Calculations on ordered Ga0.5Al0.5Sb (R3m) with HSEsol yield a V/N of 28.4 Å³/atom. Calculations on La3Mo2O10 (P1) with r2SCAN+U (remark: the magnetic order is undecided) yield a magnetization M of 0.07 μB per atom. Calculations on B3 beryllium telluride with r²SCAN yield an ε_inf of 6.88, a lowest Γ-point optical vibrational wavenumber of 455 1/cm and a highest zone-centre vibrational frequency including the LO shift of 496 1/cm. As measured, it has an electronic permittivity of 7 (zinc blende, 298 K, infrared reflection). With strained cells' stresses (r2SCAN+rVV10), we obtain for cobalt phosphoselenide (Pbca) (temperature: 600, carriers: holes, doping: 19) a longitudinal modulus M passed to AMSET of 299 GPa.